{"compound": "amorphous Si28B6P4O75 (BPSG, 3 B : 2 P : 14 Si)", "system": "reaction P=O + HCl → P(Cl)-OH of one molecule with one P=O bond, at one 1.45 Å bond picked as typical, with the attacked P bonded to O at 1.45, O at 1.57, O at 1.57 and O at 1.58 Å, and the double bond's O to 1 P, with the molecule beside it, before it reacts", "method": "r2SCAN+rVV10", "remark": "the glass is a bond-switching model", "distance from the attacked P to the double bond's O [Å]": 1.47, "distance from the attacked P to the molecule's Cl [Å]": 3.59, "distance from the molecule's Cl to the transferred H [Å]": 1.33, "distance from the double bond's O to the transferred H [Å]": 1.73}